First-principles data

Task: estimate the DFT-r2SCAN result for YInGaAlP4 (Pm) (remark: without LO-TO splitting).
Answer: highest Γ-point phonon frequency 428 1/cm